Q: What does r2SCAN+rVV10 give for CoSe₂ [R3̄m]?
A: The formation energy is -0.27 eV per atom.
As measured, CoSe2 (phase not stated) has a formation enthalpy of -105.5 kJ/mol (298 K).

Q: What does DFT (r2SCAN) give for the (110) surface of Al2SbAs [I-42d]?
A: The ionization potential is 5.33 eV.

Task: estimate the DFT (r2SCAN) result for Al₃Mo₂Sr₃ [Pmm2].
Answer: volume 30.3 Å³ per atom

Task: estimate the r2SCAN+rVV10 result for PtO(NO3)2 [I-4].
Answer: net magnetic moment 0.00 μB per atom

Q: What does r2SCAN+U give for FeO₄ScZn [P4₁22]?
A: The formation energy is -2.48 eV per atom.

Q: What does hybrid DFT (HSE06) give for NSe₄SrV₃ [P2/m]?
A: The volume is 21.1 Å³ per atom.

Q: What does DFT (r2SCAN) give for Sc₇Si₃ [R3̄] (remark: the magnetic order is undecided)?
A: The largest atomic moment is 0.33 μB, the magnetisation is 0.09 T, the size of the spin polarisation at Fermi level is 11 % and the lead of parallel spins over the best other order is -1 meV per magnetic atom.

Task: estimate the hybrid DFT (HSE06) result for Lu3MgZrN5 [Cm].
Answer: bulk modulus in HSE06 186 GPa, shear modulus in HSE06 142 GPa and Young's modulus in HSE06 340 GPa

Task: estimate the DFT (r2SCAN) result for BeCTa₂ [P6₃/mmc].
Answer: volume 13.0 Å³ per atom

Q: What does r2SCAN+U give for CuF [Cmcm]?
A: The volume is 12.2 Å³ per atom.

Q: What does r2SCAN+rVV10 give for Cu₂Mn₃O₈Zn [P4₃32]?
A: The volume is 10.0 Å³ per atom.

Task: estimate the r2SCAN+rVV10 result for FeS₄Y₂ [R3̄m].
Answer: density 3.81 g/cm³, energy above competing phases 177 meV/atom and cohesive energy 5.41 eV/atom

Task: estimate the r2SCAN+rVV10 result for P₄Pt₃ [Cc].
Answer: net magnetic moment 0.00 μB per atom

Task: estimate the r2SCAN+rVV10 result for Ba₂Cr₃Hg₆O₂₄Os₄Sc [R3̄].
Answer: shear modulus 77 GPa and Young's modulus 205 GPa

Task: estimate the DFT (r2SCAN) result for C₄MnTi₃ [Cmmm].
Answer: formation energy -0.67 eV per atom

Q: What does DFT (r2SCAN) give for CoNi₃Si₂ [Pmn2₁]?
A: The density is 7.63 g/cm³, the energy above competing phases is 6 meV/atom, the cohesive energy is 5.14 eV/atom and the states at Fermi level is 0.34 per eV per atom.

Q: What does DFT (r2SCAN) give for Cu₃O₄Zn [P4̄3n]?
A: The largest atomic moment is 0.57 μB, the magnetisation is 0.00 T and the lead of parallel spins over the best other order is -30 meV per magnetic atom.

Q: What does r2SCAN+U+rVV10 give for GeMnO₆Te [Pna2₁]?
A: The largest atomic moment is 4.00 μB, the magnetisation is 0.00 T and the lead of parallel spins over the best other order is -8 meV per magnetic atom.

Q: What does DFT (r2SCAN) give for MgSc₂Te₆W [P1̄]?
A: The density is 6.18 g/cm³, the energy above competing phases is 60 meV/atom, the cohesive energy is 4.04 eV/atom and the states at Fermi level is 0.13 per eV per atom.

Task: estimate the DFT (r2SCAN) result for Al₂S₄Zn [Cmc2₁].
Answer: electronic permittivity by r2SCAN 4.23

Task: estimate the DFT (r2SCAN) result for a (001)-oriented surface of Ag₂MgS₄Sn [P4̄2m].
Answer: ionization potential 5.52 eV

Q: What does DFT (r2SCAN) give for S₄Sc₂Zn [Imma]?
A: The net magnetic moment is 0.00 μB per atom.

Task: estimate the DFT (r2SCAN) result for MoNbTi₂ [Pmmm].
Answer: density 7.09 g/cm³, energy above competing phases 62 meV/atom, cohesive energy 5.37 eV/atom and states at Fermi level 1.31 per eV per atom

Q: What does r2SCAN+rVV10 give for FeLa₂S₄ [P1̄]?
A: The volume is 23.1 Å³ per atom.

Task: estimate the r2SCAN+U result for F₅MnSbSr₃ [P6₃mc].
Answer: volume 19.7 Å³ per atom

Q: What does DFT (r2SCAN) give for LuZrO3F [Pc]?
A: The bulk modulus is 160 GPa.

Q: What does DFT (r2SCAN) give for H₂V [I4/mmm]?
A: The largest atomic moment is 1.31 μB, the magnetisation is 0.00 T, the size of the spin polarisation at Fermi level is 0.00 % and the lead of parallel spins over the best other order is -139 meV per magnetic atom.

Q: What does r2SCAN+U give for FeO₁₀SbTm₄ [Pm]?
A: The bulk modulus is 174 GPa.

Q: What does DFT (r2SCAN) give for CuF₆Pd₂ [P2₁/c]?
A: The density is 5.48 g/cm³, the energy above competing phases is 6 meV/atom and the cohesive energy is 3.48 eV/atom.

Task: estimate the optB86b-vdW result for CO₂ [P2₁2₁2₁].
Answer: density 2.15 g/cm³ and energy above competing phases 271 meV/atom
Measurements on CO2 (solid, Pa-3) find a density of 1564 kg/m³, or 1.564 g/cm³ (194.25 K, solid at equilibrium with its vapour).

Task: estimate the DFT (r2SCAN) result for a (0001)-oriented surface of AlFeH₆Na [P312] (non-spin-polarized).
Answer: ionization potential 2.47 eV

Q: What does DFT (r2SCAN) give for Au₇BiCr [Pm]?
A: The net magnetic moment is 0.00 μB per atom.